Simulation summary

We ran MS2 on NaW2O4 in Fd-3m, cubic (remark: doubtful: it includes the strain energy of another functional's geometry) and found that its ΔHf is -1.40 eV atom⁻¹.
We ran MACE-MPA-0 (machine-learned potential) on In2GaAlSe6 in P-6m2, hexagonal and found that its K0 is 58 GPa.
We ran PET-OMat-S (machine-learned potential) on a sheet of NiO (on the lattice of SnO) and found that its highest Γ-point phonon frequency of the simulation cell is 615.3 cm^-1.
When CrVSe2Te2 in P-6m2, hexagonal (+3% biaxial strain in the (0001) plane) is calculated with rev-vdW-DF2, the strain component in the direction normal to (0001) is -2.895 %.
When HfTiO4 in Pnc2, orthorhombic (+1.2% biaxial strain in the (001) plane) is calculated with DFT-PBE, the longest O–X distance (X = first-shell neighbor) is 2.246 Å and the strain component in the direction normal to (001) is -1.236 %.
When Li2BiNbO6 in P4/m is calculated with LDA (VWN), the density of states within about 0.2 eV of the Fermi energy is 0.030 states/eV per atom.
We ran PBEsol+D3(BJ) on LiInO2 in I41/amd (+3% biaxial strain in the (001) plane) (remark: doubtful) and found that its hole eff. mass (directional harmonic avg.) is 1.296 m0.
When MgHgZnTe3 in P3m1, trigonal (-4.5% biaxial strain in the (0001) plane) is calculated with GW (G₀W₀@PBE), the calculated band gap Eg is 0.79 eV.